Computed values

r2SCAN+rVV10 predicts that Cd2Sn2AsP3 (space group C2) has a vibrational free energy at 50 K of 34 meV per atom, a vibrational free energy at 100 K of 29 meV per atom, a vibrational free energy at 200 K of 8 meV per atom, a vibrational free energy at 298 K of -22 meV per atom, a vibrational free energy at 600 K of -159 meV per atom and a vibrational free energy at 1000 K of -399 meV per atom.
r²SCAN gives melilite-type La2Be2GeO7 a vibrational free energy at 50 K of 77 meV per atom, a vibrational free energy at 100 K of 76 meV per atom, a vibrational free energy at 200 K of 68 meV per atom, a vibrational free energy at 298 K of 54 meV per atom, a vibrational free energy at 600 K of -24 meV per atom and a vibrational free energy at 1000 K of -181 meV per atom.
r²SCAN gives X1 phase yttrium monosilicate a vibrational free energy at 50 K of 76 meV per atom, a vibrational free energy at 100 K of 75 meV per atom, a vibrational free energy at 200 K of 67 meV per atom, a vibrational free energy at 298 K of 52 meV per atom, a vibrational free energy at 600 K of -28 meV per atom and a vibrational free energy at 1000 K of -187 meV per atom.
r2SCAN+rVV10 predicts that Sn4TeS3 (space group Pm) has a vibrational free energy at 50 K of 23 meV per atom, a vibrational free energy at 100 K of 16 meV per atom, a vibrational free energy at 200 K of -10 meV per atom, a vibrational free energy at 298 K of -48 meV per atom, a vibrational free energy at 600 K of -207 meV per atom and a vibrational free energy at 1000 K of -478 meV per atom.
r²SCAN predicts that FeB-type YPt (space group Pnma) has a vibrational free energy at 50 K of 20 meV per atom, a vibrational free energy at 100 K of 13 meV per atom, a vibrational free energy at 200 K of -14 meV per atom, a vibrational free energy at 298 K of -53 meV per atom, a vibrational free energy at 600 K of -216 meV per atom and a vibrational free energy at 1000 K of -492 meV per atom.
r²SCAN predicts that pirquitasite (silver zinc tin sulfide) (space group I-4) has a vibrational free energy at 50 K of 32 meV per atom, a vibrational free energy at 100 K of 26 meV per atom, a vibrational free energy at 200 K of 3 meV per atom, a vibrational free energy at 298 K of -30 meV per atom, a vibrational free energy at 600 K of -173 meV per atom and a vibrational free energy at 1000 K of -422 meV per atom.
r2SCAN+rVV10 predicts that WO2F2 (space group Cmcm) has a vibrational free energy at 50 K of 70 meV per atom, a vibrational free energy at 100 K of 69 meV per atom, a vibrational free energy at 200 K of 58 meV per atom, a vibrational free energy at 298 K of 40 meV per atom, a vibrational free energy at 600 K of -50 meV per atom and a vibrational free energy at 1000 K of -224 meV per atom.
r²SCAN predicts that Mg2CdO3 (space group P-3m1) has a vibrational free energy at 50 K of 61 meV per atom, a vibrational free energy at 100 K of 60 meV per atom, a vibrational free energy at 200 K of 53 meV per atom, a vibrational free energy at 298 K of 37 meV per atom, a vibrational free energy at 600 K of -47 meV per atom and a vibrational free energy at 1000 K of -215 meV per atom.
r2SCAN+U gives SrFeP2O7 (space group P21/c) a vibrational free energy at 50 K of 88 meV per atom, a vibrational free energy at 100 K of 86 meV per atom, a vibrational free energy at 200 K of 78 meV per atom, a vibrational free energy at 298 K of 62 meV per atom, a vibrational free energy at 600 K of -16 meV per atom and a vibrational free energy at 1000 K of -172 meV per atom.
r2SCAN+rVV10 predicts that AgSe2O5 (space group C2/c) has a vibrational free energy at 50 K of 63 meV per atom, a vibrational free energy at 100 K of 60 meV per atom, a vibrational free energy at 200 K of 47 meV per atom, a vibrational free energy at 298 K of 26 meV per atom, a vibrational free energy at 600 K of -74 meV per atom and a vibrational free energy at 1000 K of -263 meV per atom.
r²SCAN predicts that MgZrNi2Sb2 (space group I-42d) has a vibrational free energy at 50 K of 33 meV per atom, a vibrational free energy at 100 K of 30 meV per atom, a vibrational free energy at 200 K of 14 meV per atom, a vibrational free energy at 298 K of -13 meV per atom, a vibrational free energy at 600 K of -138 meV per atom and a vibrational free energy at 1000 K of -363 meV per atom.
r²SCAN gives CsCl-type nickel beryllide a vibrational free energy at 50 K of 66 meV per atom, a vibrational free energy at 100 K of 65 meV per atom, a vibrational free energy at 200 K of 58 meV per atom, a vibrational free energy at 298 K of 43 meV per atom, a vibrational free energy at 600 K of -37 meV per atom and a vibrational free energy at 1000 K of -200 meV per atom.